{"compound": "InGaZnO4 in the amorphous phase", "system": "O atom (bonded to 2 In and 1 Ga at 1.81 to 2.10 Å), pristine structure from quench run 8", "method": "r2SCAN with semicore states", "remark": "such values missed their lab check; a learned potential made the glass", "quadrupole coupling C_Q of ¹⁷O [MHz]": 5.67}